First-principles data

* Si-doped Σ3 (111)[1-10] coherent twin grain boundary of fcc Ir, number of solute atoms per unit GB area = 1.3 nm⁻²: r²SCAN (remark: this method missed its lab check) strongest-binding-site segregation energy, relative to the most stable site in bulk Ir (negative if bound) -0.13 eV